Computed values

Within r2SCAN meta-GGA, FrLuSe2 (P63/mmc) is found to have a lattice constant a of 4.175 Å, a lattice constant c of 16.97 Å, a density of 7.207 g/cm³ and a mean distance to the nearest neighbour of 3.045 Å. MgHf3N4 (Pm-3m, #221) was studied in DFT (PBEsol), where its lattice constant a equals 4.466 Å, its density equals 11.48 g/cm³ and its mean distance to the nearest neighbour equals 2.233 Å.